Relaxed structures from a DFT study of the 180° domain wall on (10-10) in wurtzite Ga0.833La0.167N

They can include metastable forms and reference structures, such as a clean host or a free molecule. Learned potentials proposed many of the starting structures, and made any amorphous part.

The alloy with the wall at one place (Ga90La18N108), relaxed in r2SCAN+rVV10:
216
Lattice="10.6783 0 0.0116 0 9.9393 -0.0059 0.0285 1.6411 25.8591" pbc="T T T"
N 2.99 5.962 0.792
N 8.464 8.675 0.777
N 3.005 2.169 0.895
N 8.264 5.687 0.871
Ga 4.953 2.271 1.027
Ga 10.27 5.716 0.993
Ga 4.957 5.842 0.98
Ga 10.394 8.932 0.953
Ga 10.332 2.438 1.105
N 2.88 8.991 1.085
Ga 4.864 8.979 1.061
N 8.376 2.531 1.396
Ga 7.661 7.259 1.779
N 0.225 0.706 1.923
Ga 2.249 0.713 1.876
N 0.14 4.109 1.902
N 5.522 4.087 1.915
Ga 7.633 4.196 1.919
N 0.309 7.325 1.91
Ga 2.28 7.339 1.865
N 5.693 7.39 1.912
N 5.36 0.666 1.99
La 2.456 4.095 2.004
La 7.678 0.464 2.056
N 3.118 6.979 3.607
N 2.856 0.964 3.733
N 8.402 4.471 3.669
N 8.268 7.448 3.657
Ga 4.809 0.799 3.827
Ga 10.306 4.176 3.788
Ga 5.051 7.255 3.77
Ga 10.258 7.376 3.771
Ga 10.371 0.733 3.904
Ga 4.943 4.095 3.923
N 8.475 0.555 4.204
N 3.048 4.051 4.278
N 0.361 5.757 4.688
Ga 7.721 5.894 4.702
N 0.175 8.989 4.693
N 5.527 8.965 4.732
N 5.339 2.401 4.752
N 0.262 2.472 4.767
La 7.683 2.573 4.817
Ga 2.329 5.686 4.844
N 5.726 5.699 4.817
Ga 7.659 8.897 4.82
Ga 2.262 2.429 4.876
La 2.467 8.882 4.862
N 8.501 5.932 6.466
Ga 4.751 2.394 6.606
Ga 10.447 5.78 6.573
N 8.41 8.734 6.58
Ga 10.352 8.937 6.564
Ga 4.913 5.715 6.651
N 2.979 5.807 6.698
Ga 5.066 9.04 6.688
N 2.767 2.34 6.8
Ga 10.528 2.507 6.773
N 8.665 2.65 6.882
N 3.163 9.086 7.129
N 5.686 0.834 7.267
N 0.545 7.405 7.319
N 5.244 4.018 7.616
N 5.654 7.326 7.624
Ga 7.637 7.32 7.562
N 0.197 0.668 7.715
Ga 2.387 4.133 7.663
N 0.396 4.188 7.717
Ga 2.456 7.38 7.712
Ga 2.201 0.719 7.795
La 7.997 0.705 7.775
La 7.602 4.34 7.868
La 5.018 0.767 9.521
N 2.986 4.1 9.54
N 8.081 7.217 9.47
Ga 4.939 4.094 9.596
N 3.003 7.299 9.594
Ga 5.079 7.273 9.577
La 10.422 7.391 9.565
N 2.72 0.786 9.671
Ga 10.484 4.069 9.706
Ga 10.457 0.775 9.851
N 8.581 4.156 9.938
N 8.466 0.706 10.132
Ga 2.311 2.522 10.472
N 5.676 5.663 10.527
Ga 2.413 8.953 10.532
N 0.377 2.436 10.599
N 5.891 2.669 10.593
Ga 2.426 5.673 10.6
N 5.772 8.773 10.625
Ga 7.697 8.822 10.554
Ga 7.841 2.544 10.681
N 0.503 5.55 10.73
Ga 7.679 5.691 10.716
N 0.535 9.229 10.816
N 3.182 2.7 12.169
N 8.568 8.529 12.205
N 3.14 8.689 12.291
Ga 5.083 2.521 12.391
N 8.492 2.665 12.446
N 3.09 5.712 12.443
Ga 5.03 5.693 12.434
Ga 5.034 8.866 12.429
Ga 10.38 2.487 12.492
Ga 10.413 5.63 12.544
N 8.395 5.658 12.6
Ga 10.418 8.9 12.556
La 2.443 10.699 13.214
N 0.505 4.019 13.319
Ga 2.496 4.094 13.27
N 5.687 4.095 13.342
Ga 2.393 7.268 13.338
N 5.695 7.29 13.328
Ga 7.696 7.299 13.328
La 7.89 10.556 13.275
N 5.306 10.668 13.336
Ga 7.66 4.033 13.4
N 0.405 7.285 13.437
N 10.578 10.652 13.535
N 2.988 3.987 15.182
N 7.625 7.75 15.199
N 7.592 3.711 15.301
Ga 5.504 3.943 15.29
N 2.477 7.374 15.325
Ga 5.673 7.507 15.282
Ga 5.658 10.649 15.327
Ga 0.448 7.421 15.441
Ga 0.275 10.623 15.485
N 2.264 10.725 15.536
N 7.591 10.693 15.566
La 0.57 3.999 15.668
Ga 3.225 5.714 16.124
N 5.219 5.783 16.198
Ga 3.014 9.057 16.244
N 4.969 9.055 16.233
Ga 3.123 2.313 16.33
N 5.047 2.282 16.268
La 8.089 5.709 16.252
Ga 8.381 9.135 16.286
Ga 8.262 2.282 16.418
N 10.374 8.987 16.358
N 10.383 6.005 16.486
N 10.192 2.105 16.553
N 2.3 5.419 17.799
N 2.366 9.129 18.031
Ga 5.676 2.333 18.109
Ga 5.635 5.658 18.135
Ga 5.73 9.115 18.087
N 7.657 9.229 18.071
N 2.302 2.313 18.19
Ga 0.441 5.721 18.229
Ga 0.449 9.036 18.198
Ga 0.324 2.226 18.301
N 7.654 2.365 18.336
N 7.484 5.341 18.535
N 4.818 3.989 18.716
Ga 2.911 3.999 18.927
N 5.43 7.442 19.038
Ga 3.03 10.605 19.044
N 10.427 4.006 19.084
N 5.029 10.684 19.146
Ga 8.351 10.667 19.13
Ga 8.497 3.889 19.213
La 8.408 7.355 19.208
N 10.341 10.57 19.234
La 2.981 7.222 19.295
N 0.204 7.349 19.277
La 5.891 4.031 20.795
N 2.229 4.392 20.755
N 2.293 10.291 20.835
Ga 0.278 4.093 21.009
Ga 5.723 7.462 21
N 7.78 10.544 21.008
Ga 0.349 10.489 21.053
Ga 5.774 10.599 21.059
N 8.246 3.938 21.19
Ga 0.412 7.374 21.255
N 7.637 7.274 21.384
N 4.756 5.902 21.54
N 2.263 7.417 21.534
La 2.847 2.364 21.891
Ga 8.561 2.187 22.006
N 10.62 2.301 22.043
Ga 2.9 5.731 22.013
N 5.084 9.023 22.031
N 5.186 2.18 22.089
Ga 8.575 5.676 22.107
N 10.512 5.692 22.113
Ga 3.087 9.011 22.086
Ga 8.351 8.96 22.087
N 10.325 8.978 22.101
N 7.73 1.939 23.743
La 5.581 5.784 23.747
Ga 5.758 2.125 23.925
N 7.946 5.818 23.883
N 7.735 8.927 23.916
Ga 0.444 8.999 23.929
N 2.403 9.104 23.928
N 2.57 5.619 23.988
Ga 0.492 5.662 24.028
Ga 5.769 9.084 23.963
Ga 0.453 2.36 24.05
N 2.376 2.297 24.171
Ga 8.515 10.457 24.743
Ga 8.495 7.373 24.781
Ga 3.068 7.48 24.771
N 10.505 10.63 24.824
N 5.255 3.749 24.934
Ga 3.114 3.892 24.886
La 8.207 3.877 24.944
N 10.527 7.36 24.866
N 5.058 7.601 24.915
N 5.044 10.592 24.942
N 10.64 4.029 24.976
Ga 3.039 10.626 24.96

The alloy with the wall at one place (Ga90La18N108), relaxed in r2SCAN+rVV10:
216
Lattice="10.6783 0 0 0 9.9393 0 0.1298 1.6361 25.886" pbc="T T T"
N 2.907 2.505 0.945
Ga 4.891 2.491 0.949
N 8.484 2.717 0.918
N 8.33 8.772 0.866
Ga 10.427 2.531 1.049
Ga 5.121 5.704 0.96
La 0.072 8.954 0.958
N 2.801 8.98 0.97
Ga 4.851 9.009 0.988
Ga 10.431 5.691 1.162
N 3.164 5.77 1.174
N 8.469 5.77 1.267
N 5.275 0.8 1.763
N 5.694 7.36 1.825
La 7.623 0.726 1.881
Ga 2.391 0.842 1.885
Ga 2.353 4.149 1.883
N 5.75 4.055 1.868
N 0.409 4.085 1.996
Ga 7.762 4.159 1.965
Ga 7.722 7.349 1.98
N 0.433 1.047 2.116
Ga 2.475 7.28 2.113
N 0.559 7.068 2.249
Ga 4.916 0.74 3.646
N 3.074 4.296 3.631
N 3.01 0.508 3.667
Ga 4.997 4.179 3.703
Ga 5.134 7.356 3.692
N 8.447 4.226 3.78
Ga 10.38 4.11 3.892
N 8.461 7.328 3.882
N 8.622 0.522 3.971
Ga 10.478 0.77 3.97
Ga 10.438 7.283 3.986
N 3.145 7.397 3.996
N 5.995 9.085 4.163
N 5.2 2.473 4.661
Ga 2.416 5.697 4.722
N 5.783 5.748 4.726
Ga 2.321 9.03 4.749
Ga 7.772 5.733 4.755
Ga 7.91 8.933 4.751
La 2.5 2.449 4.93
N 0.079 2.461 4.939
N 0.424 5.69 4.946
N 0.368 8.974 4.888
La 7.687 2.358 4.995
La 5.282 8.992 6.367
N 3.209 5.242 6.465
Ga 5.134 5.532 6.627
N 2.952 9.332 6.568
Ga 5.043 2.533 6.668
N 8.385 5.615 6.668
Ga 10.359 5.67 6.792
N 8.299 8.938 6.787
Ga 10.343 8.988 6.811
Ga 10.454 2.435 6.894
N 6.061 1.019 7.075
N 8.607 2.45 7.119
N 3.224 2.35 7.28
N 5.811 4.024 7.617
La 2.535 7.245 7.555
Ga 7.702 7.167 7.639
N 0.359 0.716 7.737
Ga 2.33 0.737 7.732
Ga 7.857 0.807 7.69
Ga 7.784 4.048 7.728
N 0.438 4.094 7.709
N 5.591 7.082 7.719
Ga 2.445 4.015 7.757
N 0.114 7.336 7.777
La 5.226 0.804 9.339
N 7.666 7.008 9.545
N 7.64 0.937 9.561
N 7.757 4.009 9.64
Ga 0.515 0.734 9.741
Ga 0.406 4.074 9.698
Ga 5.768 4.088 9.676
N 2.381 4.158 9.69
Ga 5.709 7.139 9.69
Ga 0.437 7.317 9.741
N 2.557 0.694 9.757
N 2.403 7.256 9.861
Ga 8.419 2.412 10.466
N 10.413 2.386 10.532
Ga 8.405 5.546 10.526
La 8.348 8.994 10.542
Ga 3.018 2.558 10.557
N 5.01 5.611 10.605
N 10.71 9.018 10.613
N 4.981 2.641 10.69
Ga 3.073 5.666 10.691
N 10.407 5.693 10.652
N 5.119 8.737 10.672
Ga 3.096 8.85 10.667
N 7.808 2.36 12.349
N 2.217 2.688 12.255
N 7.567 5.351 12.259
Ga 5.814 2.405 12.447
Ga 0.315 2.464 12.426
N 2.479 8.828 12.443
Ga 5.659 5.567 12.461
Ga 0.523 5.673 12.512
Ga 0.541 8.961 12.492
N 2.489 5.677 12.584
Ga 5.727 8.98 12.566
N 7.65 9.146 12.771
Ga 8.371 3.943 13.305
Ga 3.052 4.01 13.375
N 10.348 4.077 13.387
N 0.076 7.34 13.44
Ga 3.131 7.336 13.436
N 5.247 10.708 13.354
N 10.528 10.668 13.446
Ga 8.394 10.781 13.413
La 2.933 0.87 13.528
N 5.05 3.959 13.453
La 8.422 7.112 13.477
N 5.146 7.265 13.465
N 2.257 3.642 15.121
N 7.65 1.101 15.164
Ga 0.325 3.924 15.242
N 7.793 4.077 15.178
Ga 5.737 10.781 15.244
Ga 5.794 3.99 15.276
Ga 0.551 7.43 15.321
N 2.499 7.594 15.268
Ga 5.686 7.269 15.383
Ga 0.404 10.645 15.441
N 7.589 7.125 15.591
N 2.306 10.651 15.782
Ga 8.365 2.526 16.189
N 5.229 5.562 16.215
N 10.535 5.699 16.217
N 5.149 9.083 16.197
N 10.348 2.338 16.259
N 5.013 2.404 16.251
La 2.945 5.57 16.342
Ga 8.387 5.56 16.3
La 8.264 9.128 16.345
Ga 3.043 2.345 16.366
Ga 3.132 9.048 16.382
N 10.637 8.962 16.365
N 7.561 2.537 17.944
Ga 0.475 2.394 18.077
Ga 5.652 2.402 18.137
N 7.655 5.486 18.074
Ga 5.731 5.612 18.079
N 2.461 2.481 18.236
Ga 0.389 5.659 18.158
Ga 0.652 9.027 18.207
Ga 5.525 9.018 18.16
N 2.591 8.998 18.288
N 7.401 8.981 18.498
N 2.269 5.577 18.618
N 4.879 7.248 18.748
N 10.231 3.995 18.783
Ga 8.293 3.978 19.003
N 0.134 10.683 19.119
N 5.138 4.032 19.169
Ga 2.96 7.295 19.21
N 0.146 7.372 19.195
Ga 3.059 10.734 19.178
N 5.056 10.717 19.213
Ga 3.188 3.993 19.262
La 8.445 10.845 19.317
La 8.505 7.206 19.363
N 7.842 4.005 21.013
La 0.405 4.125 20.981
N 2.722 3.933 21.103
Ga 5.78 3.985 21.104
La 5.544 7.448 21.051
Ga 0.5 10.677 21.074
N 2.459 10.781 21.053
Ga 0.542 7.429 21.168
N 2.579 7.375 21.221
Ga 5.686 10.767 21.198
N 7.606 10.731 21.429
N 7.803 7.384 21.599
N 10.45 9.053 21.931
Ga 3.164 5.533 22.05
Ga 3.041 9.212 22.024
N 10.322 2.213 22.057
Ga 3.203 2.376 22.092
N 5.166 2.429 22.13
Ga 8.416 5.646 22.133
Ga 8.367 2.377 22.225
N 5.087 5.466 22.168
N 10.361 5.991 22.241
Ga 8.43 9.119 22.16
N 4.939 9.329 22.25
N 7.701 5.298 23.835
N 2.343 5.385 23.771
Ga 0.416 9.099 23.822
N 2.304 9.363 23.767
Ga 0.447 2.364 23.859
N 2.434 2.387 23.935
N 7.69 9.304 23.901
Ga 5.791 2.406 24.033
Ga 5.807 5.538 23.96
Ga 0.455 5.672 24.012
Ga 5.792 9.167 23.997
N 7.761 2.411 24.12
N 10.395 10.691 24.573
Ga 3.074 3.974 24.833
La 8.345 7.319 24.842
La 2.994 7.397 24.771
Ga 3.095 10.748 24.814
N 5.067 4.014 24.891
Ga 8.547 4.002 24.898
N 10.538 3.986 24.858
N 5.553 7.336 24.876
N 5.066 10.721 24.927
Ga 8.472 10.702 24.851
N 0.251 7.418 25.028

The alloy with the wall at one place (Ga90La18N108), relaxed in r2SCAN+rVV10:
216
Lattice="10.6783 0 0 0 9.9393 0 0.1298 1.6361 25.886" pbc="T T T"
N 8.317 8.726 0.828
N 8.48 2.724 0.888
La 0.061 8.926 0.948
N 2.905 2.481 0.959
Ga 4.881 2.464 0.991
Ga 10.423 2.522 1.025
Ga 5.117 5.688 1.01
N 2.792 8.959 0.973
Ga 4.835 8.989 1.02
N 3.163 5.744 1.203
Ga 10.425 5.675 1.152
N 8.457 5.758 1.256
La 7.622 0.711 1.795
N 5.274 0.773 1.819
Ga 2.371 0.821 1.89
N 5.737 4.022 1.928
Ga 2.354 4.122 1.905
Ga 7.749 4.151 1.949
N 5.679 7.353 1.882
N 0.408 4.069 1.977
Ga 7.707 7.332 1.978
N 0.411 1.029 2.084
Ga 2.459 7.257 2.126
N 0.542 7.047 2.242
N 2.982 0.48 3.667
Ga 4.888 0.686 3.702
N 3.061 4.248 3.665
Ga 4.974 4.134 3.776
N 8.444 4.242 3.756
Ga 5.095 7.336 3.756
N 8.575 0.48 3.898
Ga 10.437 0.747 3.923
Ga 10.374 4.1 3.857
N 8.426 7.322 3.875
Ga 10.407 7.267 3.968
N 3.11 7.368 4.002
N 5.903 9.049 4.313
Ga 2.41 5.669 4.744
Ga 7.839 8.922 4.739
N 5.179 2.401 4.786
N 5.753 5.717 4.771
Ga 7.741 5.728 4.754
N 0.336 8.965 4.843
Ga 2.301 9.006 4.759
N 0.039 2.446 4.886
La 7.661 2.364 4.874
N 0.407 5.665 4.923
La 2.478 2.393 4.965
N 3.187 5.273 6.504
La 5.266 9 6.55
N 8.335 5.606 6.643
N 2.91 9.326 6.578
Ga 5.117 5.544 6.683
Ga 10.304 5.634 6.733
Ga 10.251 9.006 6.714
Ga 10.374 2.448 6.814
Ga 5.023 2.465 6.815
N 8.223 8.965 6.753
N 8.496 2.474 6.978
N 3.147 2.312 7.277
N 0.241 0.722 7.647
N 5.965 0.987 7.555
La 2.366 7.25 7.558
Ga 7.854 0.834 7.711
N 5.756 4.032 7.715
Ga 7.725 4.049 7.726
N 0.418 4.074 7.73
Ga 7.726 7.166 7.681
N 0.041 7.343 7.657
Ga 2.194 0.715 7.757
Ga 2.419 4.001 7.783
N 5.703 7.043 7.844
N 8.488 0.982 9.506
N 8.415 4.053 9.514
N 8.396 7.026 9.477
La 4.87 0.794 9.628
Ga 10.462 0.797 9.582
N 3.049 4.112 9.618
Ga 5.056 4.12 9.619
Ga 10.374 4.062 9.591
Ga 10.321 7.224 9.566
N 2.508 0.649 9.684
Ga 5.021 7.205 9.72
N 3.031 7.289 9.779
Ga 2.248 2.473 10.488
Ga 7.793 2.508 10.471
Ga 7.679 5.538 10.459
N 0.414 5.671 10.506
N 0.301 2.442 10.568
N 5.858 2.651 10.615
Ga 2.379 5.671 10.619
N 0.123 8.95 10.579
Ga 2.155 8.89 10.576
La 7.947 9.018 10.605
N 5.682 5.647 10.676
N 5.617 8.752 10.682
N 3.147 2.671 12.173
N 8.522 5.325 12.17
N 8.358 2.361 12.344
N 2.934 8.784 12.307
Ga 5.085 2.575 12.374
Ga 10.407 5.599 12.357
Ga 4.889 8.812 12.446
Ga 10.325 2.343 12.471
Ga 4.904 5.645 12.541
N 2.931 5.652 12.532
Ga 10.396 9.086 12.627
N 8.484 9.248 12.919
Ga 7.757 3.95 13.248
N 5.46 10.678 13.243
Ga 7.563 0.91 13.313
N 0.291 4 13.304
Ga 2.272 3.985 13.256
La 7.704 7.133 13.314
N 0.222 7.295 13.348
Ga 2.292 7.326 13.313
N 5.742 4.074 13.393
N 5.307 7.283 13.537
N 0.313 10.724 13.476
La 2.745 10.735 13.526
N 7.453 1.243 15.165
N 2.259 3.658 15.174
N 7.879 4.142 15.203
N 2.347 7.654 15.229
Ga 0.311 3.928 15.285
Ga 5.862 4.03 15.349
Ga 5.589 10.82 15.314
Ga 0.403 7.419 15.355
Ga 5.656 7.324 15.465
Ga 0.454 10.671 15.47
N 7.617 7.173 15.574
N 2.35 10.689 15.836
La 8.309 9.249 16.127
Ga 8.353 2.571 16.18
La 2.945 5.632 16.242
N 5.239 5.597 16.246
N 10.52 5.703 16.243
N 5.073 9.103 16.207
N 10.329 2.329 16.273
N 4.987 2.481 16.282
Ga 8.435 5.629 16.288
Ga 3.045 2.393 16.403
Ga 3.076 9.044 16.385
N 10.632 9 16.4
N 7.558 2.611 17.936
Ga 0.487 2.398 18.098
N 7.675 5.532 18.072
Ga 5.746 5.639 18.108
Ga 5.661 2.442 18.166
Ga 0.426 5.664 18.178
Ga 0.659 9.024 18.233
Ga 5.556 9.071 18.152
N 2.462 2.495 18.269
N 2.596 8.995 18.3
N 7.442 9.123 18.296
N 2.328 5.602 18.552
N 10.257 4.004 18.791
N 4.944 7.3 18.775
Ga 8.313 4.032 19.006
N 0.147 10.682 19.131
N 5.149 4.065 19.197
Ga 3 7.305 19.205
La 8.494 7.339 19.225
N 0.159 7.358 19.205
Ga 3.066 10.742 19.183
N 5.065 10.745 19.218
Ga 3.196 4.021 19.259
La 8.456 10.903 19.268
N 7.857 4.002 21.011
La 0.404 4.121 20.999
N 2.724 3.944 21.104
Ga 5.796 3.988 21.123
La 5.549 7.425 21.089
Ga 0.509 10.673 21.079
N 2.471 10.778 21.06
Ga 0.541 7.42 21.163
N 2.593 7.367 21.218
Ga 5.7 10.764 21.204
N 7.621 10.723 21.393
N 7.84 7.392 21.485
N 10.467 9.048 21.933
Ga 3.051 9.205 22.027
N 10.33 2.206 22.059
Ga 3.212 2.379 22.089
N 5.176 2.425 22.14
Ga 3.167 5.532 22.064
Ga 8.426 5.667 22.09
Ga 8.446 9.112 22.12
Ga 8.373 2.369 22.208
N 5.088 5.45 22.205
N 10.369 5.995 22.252
N 4.95 9.329 22.261
N 7.711 5.312 23.804
N 2.356 5.383 23.79
Ga 0.43 9.09 23.816
N 2.319 9.351 23.773
Ga 0.458 2.357 23.858
N 2.447 2.383 23.938
N 7.694 9.287 23.86
Ga 5.796 2.399 24.044
Ga 5.818 5.528 23.991
Ga 0.466 5.671 24.013
Ga 5.798 9.163 24.012
N 7.768 2.404 24.109
N 10.403 10.682 24.563
Ga 3.086 3.967 24.845
N 10.544 3.981 24.845
La 8.358 7.322 24.836
La 3.004 7.393 24.796
Ga 3.103 10.74 24.819
Ga 8.479 10.682 24.817
N 5.085 4 24.927
Ga 8.556 4.009 24.863
N 5.566 7.33 24.916
N 0.26 7.415 25.03
N 5.078 10.714 24.953

The alloy with the wall at one place (Ga90La18N108), relaxed in r2SCAN+rVV10:
216
Lattice="10.6783 0 0 0 9.9393 0 0.1298 1.6361 25.886" pbc="T T T"
N 2.884 2.496 0.947
N 8.463 2.721 0.915
N 8.307 8.754 0.854
La 0.049 8.947 0.939
Ga 4.863 2.481 0.962
Ga 10.406 2.534 1.031
Ga 5.091 5.7 0.996
N 2.773 8.97 0.97
Ga 4.818 9.001 1.003
Ga 10.402 5.689 1.147
N 3.139 5.759 1.194
N 8.439 5.769 1.263
La 7.602 0.722 1.845
N 5.252 0.789 1.795
Ga 2.36 0.837 1.887
N 5.721 4.037 1.906
Ga 2.337 4.135 1.899
N 5.664 7.365 1.866
N 0.392 4.085 1.972
Ga 7.732 4.16 1.959
Ga 7.693 7.346 1.985
N 0.4 1.042 2.087
Ga 2.441 7.271 2.122
N 0.524 7.064 2.231
N 2.974 0.497 3.663
Ga 4.879 0.704 3.686
N 3.053 4.26 3.653
Ga 5.089 7.352 3.744
Ga 4.968 4.15 3.757
N 8.433 4.246 3.761
N 8.575 0.501 3.935
Ga 10.436 0.761 3.932
Ga 10.365 4.112 3.857
N 8.419 7.333 3.879
Ga 10.401 7.28 3.963
N 3.103 7.381 3.993
N 5.904 9.068 4.291
Ga 2.407 5.68 4.737
N 5.178 2.423 4.758
N 5.75 5.731 4.756
Ga 7.738 5.737 4.756
Ga 7.84 8.932 4.753
N 0.335 8.975 4.84
Ga 2.298 9.018 4.755
La 7.663 2.378 4.918
N 0.043 2.462 4.89
N 0.404 5.678 4.915
La 2.477 2.411 4.965
N 3.195 5.273 6.49
La 5.269 9.016 6.537
N 8.34 5.609 6.644
N 2.909 9.334 6.574
Ga 5.124 5.556 6.67
Ga 10.31 5.645 6.73
Ga 10.254 9.01 6.715
Ga 5.034 2.492 6.776
Ga 10.387 2.462 6.824
N 8.23 8.966 6.76
N 8.519 2.491 7.015
N 3.166 2.313 7.281
N 6.002 1.014 7.476
La 2.371 7.254 7.55
N 0.238 0.727 7.647
Ga 7.879 0.842 7.73
N 5.768 4.043 7.706
N 0.435 4.091 7.729
Ga 7.732 7.17 7.68
N 0.052 7.348 7.654
Ga 2.183 0.719 7.75
Ga 2.437 4.009 7.782
Ga 7.739 4.065 7.756
N 5.708 7.056 7.82
La 4.841 0.903 9.53
N 8.499 0.967 9.536
N 8.413 7.027 9.469
Ga 10.47 0.789 9.595
N 3.071 4.129 9.613
Ga 5.083 4.146 9.613
N 8.43 4.067 9.551
Ga 10.389 4.082 9.587
Ga 10.33 7.238 9.569
N 2.483 0.665 9.679
Ga 5.01 7.241 9.683
N 3.03 7.297 9.771
Ga 2.265 2.497 10.488
Ga 7.81 2.503 10.494
Ga 7.719 5.565 10.503
N 0.425 5.68 10.523
N 0.316 2.466 10.553
N 5.884 2.671 10.611
Ga 2.391 5.685 10.622
N 5.716 5.688 10.628
N 0.146 8.934 10.57
Ga 2.186 8.9 10.578
N 5.519 8.862 10.57
La 7.856 8.987 10.601
N 3.2 2.673 12.155
N 8.546 5.4 12.244
N 2.938 8.826 12.328
N 8.361 2.363 12.374
Ga 10.328 2.395 12.423
Ga 5.144 2.545 12.38
Ga 10.466 5.606 12.39
Ga 4.9 8.912 12.382
N 2.979 5.685 12.512
Ga 4.955 5.679 12.452
Ga 10.384 9.022 12.564
N 8.471 9.136 12.856
Ga 2.385 4.03 13.306
Ga 7.79 3.957 13.296
N 0.229 10.714 13.35
N 5.584 10.704 13.34
N 0.401 3.991 13.372
N 5.807 4.105 13.355
N 0.313 7.299 13.409
Ga 2.332 7.337 13.368
N 5.401 7.343 13.363
Ga 7.699 10.786 13.426
La 2.558 0.853 13.477
La 7.724 7.112 13.577
N 3.16 3.696 15.059
Ga 5.104 3.932 15.139
N 8.45 1.084 15.188
N 8.417 4.072 15.188
Ga 4.95 7.487 15.219
N 2.993 7.637 15.191
Ga 10.387 10.798 15.215
Ga 10.436 4.05 15.274
Ga 5.099 10.68 15.349
Ga 10.539 7.261 15.371
N 8.64 7.059 15.722
N 3.207 10.672 15.753
N 5.567 5.671 16.046
N 0.457 2.4 16.133
N 5.715 2.4 16.149
Ga 7.692 2.53 16.127
N 5.668 9.015 16.141
Ga 7.687 5.516 16.247
N 0.475 5.629 16.181
N 0.306 9.074 16.22
Ga 2.467 2.371 16.286
Ga 2.398 9.074 16.314
La 2.885 5.644 16.418
La 8.066 9.091 16.462
Ga 0.416 2.406 18.099
N 7.612 2.4 18.055
N 7.474 5.362 18.112
Ga 0.398 5.637 18.112
Ga 5.594 5.582 18.092
Ga 5.44 8.919 18.09
Ga 5.661 2.357 18.162
N 2.42 2.46 18.261
N 2.461 9.013 18.293
Ga 0.525 9.064 18.261
N 4.681 7.194 18.637
N 10.17 4.023 18.725
N 2.216 5.536 18.719
N 7.27 8.688 18.682
Ga 8.262 3.891 19.008
N 5.071 3.974 19.148
Ga 3.04 10.722 19.138
N 10.703 10.725 19.128
Ga 2.825 7.298 19.225
N 0.108 7.374 19.155
N 5.032 10.656 19.171
Ga 3.14 3.948 19.286
La 8.501 6.966 19.398
La 8.342 10.623 19.359
La 0.384 4.149 20.938
La 5.546 7.507 20.935
N 7.81 4.017 21.019
N 2.426 10.78 21.033
N 2.689 3.933 21.135
Ga 5.748 3.998 21.106
Ga 0.462 10.706 21.077
Ga 0.495 7.447 21.169
N 2.518 7.394 21.226
Ga 5.643 10.768 21.216
N 7.563 10.742 21.465
N 7.755 7.372 21.625
N 10.404 9.071 21.918
N 10.301 2.247 22.05
Ga 3.145 5.555 22.043
Ga 3.001 9.212 22.018
Ga 3.16 2.372 22.101
N 5.127 2.436 22.127
N 5.074 5.52 22.126
Ga 8.345 2.395 22.219
Ga 8.378 5.641 22.163
N 10.33 5.992 22.22
Ga 8.386 9.1 22.175
N 4.905 9.308 22.241
N 2.329 5.402 23.773
Ga 0.384 9.109 23.813
N 2.274 9.371 23.764
Ga 0.417 2.38 23.853
N 2.403 2.39 23.945
N 7.659 5.3 23.851
Ga 5.766 5.558 23.945
N 7.648 9.305 23.907
Ga 5.764 2.411 24.038
Ga 0.435 5.682 23.996
Ga 5.753 9.157 24
N 7.734 2.417 24.119
N 10.359 10.702 24.554
Ga 3.048 3.982 24.834
N 10.509 4.002 24.843
La 8.306 7.326 24.85
La 2.963 7.41 24.791
Ga 8.44 10.704 24.843
Ga 3.067 10.751 24.82
N 5.041 4.022 24.89
Ga 8.518 4.007 24.899
N 5.519 7.338 24.901
N 5.038 10.721 24.932
N 0.217 7.426 25.01
